Simulation summary

At the r²SCAN+rVV10 level, a (1 1 0) slab of cubic BeLiSb (space group F-43m) shows a γ_surf of 0.92 J/m².

According to r²SCAN+rVV10, a (0 0 1) slab of orthorhombic ordered In0.25Ga0.75Se (space group Pnma) has a γ_surf of 0.46 J/m².

According to PBEsol, the (01-15) surface of LiVO3 (space group R3c) has a γ_surf of 0.70 J/m².

According to r²SCAN+rVV10, the (20-21) surface of ZrPd2Be3 (space group P6/mmm) has a γ_surf of 2.26 J/m².

According to r2SCAN, a (1 0 1) slab of monoclinic BaSiC (space group P2) (remark: may be polar) has a γ_surf of 0.50 J/m².

According to r2SCAN, a (0 0 1) slab of monoclinic Sn7Ti6O26 (space group P2_1) has a γ_surf of 1.53 J/m².

According to r2SCAN, a (1 -1 0) slab of triclinic WZr2ZnO8 (space group P-1) has a γ_surf of 0.87 J/m².

At the r2SCAN level, a (1 1 2) slab of tetragonal Ni4ScLuB4C2 (space group P4/mmm) (NSP calculation) shows a γ_surf of 1.78 J/m².

At the r2SCAN level, a (1 1 1) slab of tetragonal AuAg2CuLi8Sb4 (space group I-42m) (remark: may be polar) shows a γ_surf of 0.54 J/m².

At the r2SCAN level, the (111) surface of Ca3GaN (space group Pm-3m) shows a γ_surf of 0.80 J/m².

At the r2SCAN level, a (20-21) slab of hexagonal InTi2P (space group P6_3/mmc) shows a γ_surf of 1.27 J/m².

At the r2SCAN level, a (11-22) slab of hexagonal PtB (space group P6_3/mmc) shows a γ_surf of 0.79 J/m².

According to r2SCAN, a (1 1 0) slab of orthorhombic Fe2SrO4 (space group Cmc2_1) (remark: perhaps lowered by a distortion) has a γ_surf of 1.13 J/m².

At the r2SCAN level, a (2 2 1) slab of orthorhombic V2C (space group Pbcn) shows a γ_surf of 3.30 J/m².

According to r2SCAN, a (10-10) slab of trigonal FeMn4Ge3 (space group P-31m) has a γ_surf of 1.37 J/m².

According to r2SCAN, a (0 1 0) slab of orthorhombic PtBeS (space group Pca2_1) has a γ_surf of 0.09 J/m².

At the r²SCAN+rVV10 level, a (1 0 1) slab of orthorhombic Bi2HgAgBa3K (space group Pmm2) shows a γ_surf of 0.47 J/m².

At the r²SCAN+rVV10 level, a (1 0 0) slab of cubic BiNa3Se3 (space group P2_13) shows a γ_surf of 0.41 J/m².

At the r2SCAN level, the (0001) surface of Tc3N (space group P-3m1) shows a γ_surf of 1.79 J/m².

According to r2SCAN, the (10-11) surface of Co4Sn6Te3S3 (space group R-3) (no spin) (remark: may be polar) has a γ_surf of 0.70 J/m².

At the r2SCAN level, a (11-24) slab of hexagonal PdLaAs (space group P6_3/mmc) shows a γ_surf of 1.03 J/m².

At the r²SCAN+rVV10 level, the (121) surface of YAlS3 (space group Pnma) shows a γ_surf of 0.80 J/m².

According to r²SCAN+rVV10, a (2 0 1) slab of tetragonal SnFe2Nb2Te (space group P-4m2) (NSP calculation) (remark: may be polar) has a γ_surf of 2.37 J/m².

At the r2SCAN level, a (1 1 4) slab of tetragonal Zr2Si3 (space group I-4m2) shows a γ_surf of 1.69 J/m².

According to r2SCAN, a (01-12) slab of trigonal V2TiO3 (space group P-3m1) has a γ_surf of 1.27 J/m².

At the r2SCAN level, a (0 1 0) slab of orthorhombic Pb3Ac (space group Cmcm) shows a γ_surf of 0.52 J/m².

At the r2SCAN level, the (311) surface of CoF2 (space group Pa-3) shows a γ_surf of 0.73 J/m².

At the r2SCAN level, a (3 1 0) slab of tetragonal PdBa2 (space group P4_2/mnm) shows a γ_surf of 0.54 J/m².

At the r²SCAN+rVV10 level, a (10-11) slab of hexagonal Cu3CsSe3 (space group P6_3/mcm) shows a γ_surf of 0.13 J/m².

According to r²SCAN+rVV10, the (10-17) surface of YBiTe3 (space group R-3m) has a γ_surf of 0.56 J/m².

At the r2SCAN level, a (20-21) slab of trigonal CoFe3Si4 (space group P3_1) shows a γ_surf of 2.27 J/m².

At the PBEsol level, a (0001) slab of hexagonal RhTi3Hf2Sb3 (space group P6_3/mcm) shows a γ_surf of 1.43 J/m².